Computed values

When p-type carriers in Bi3AsS6 [Cmc2_1] is calculated with r²SCAN + spin-orbit coupling (remark: The undoped crystal's own electrons and holes change the coefficient by 10 μV/K or more up to 10¹⁸ per cm³ at 900 K, and the second set's often at heavier doping and lower temperature too. Those values hang on the gap, and on giving electrons and holes the same relaxation time. r2SCAN usually makes a gap too narrow. HSE06 gives these bands a gap of 1.38 eV), the Seebeck coefficient at 300 K (doping 1e+18 per cm³) is 672 μV/K, the Seebeck coefficient at 300 K (doping 1e+19 per cm³) is 474 μV/K, the Seebeck coefficient at 300 K (doping 1e+20 per cm³) is 277 μV/K and the Seebeck coefficient at 300 K (doping 1e+21 per cm³) is 89 μV/K.